compound  symmetry  theory  remark  formation energy per atom [eV/atom]
La3Ge2N3O4  I-4m2, #119  LAK  doubtful: it includes the strain energy of another functional's geometry  -2.01